First-principles data

At the MACE-MPA-0 (machine-learned potential) level, ZrNbCSi (space group R3m, No. 160) shows a formation energy of -0.60 eV atom⁻¹.

At the r²SCAN+rVV10 level, SnReS3Se (space group P3m1) (remark: doubtful: it includes the strain energy of another functional's geometry) shows a formation energy of -0.23 eV atom⁻¹.

According to PBE, CsRbAgInI6 (space group F-43m) (remark: doubtful: it includes the strain energy of another functional's geometry) has a formation energy of -0.96 eV atom⁻¹.

According to PBE, Ba2PbSnO6 (space group P4/mmm, No. 123) (remark: doubtful: it includes the strain energy of another functional's geometry) has a formation energy of -1.85 eV atom⁻¹.

According to PBE, Ni6B2Sn5 (space group P-62m, No. 189) has a formation energy of -0.17 eV atom⁻¹.

At the r2SCAN level, Ti2PtNiGe2 (space group P-4m2, No. 115) shows a formation energy of -0.85 eV atom⁻¹.

According to PBEsol, WMo2 (space group Fmmm, No. 69) has a formation energy of 0.00 eV atom⁻¹.

At the optB88-vdW level, NaGaSeTe (space group P63mc, No. 186) (remark: doubtful: it includes the strain energy of another functional's geometry) shows a formation energy of -0.23 eV atom⁻¹.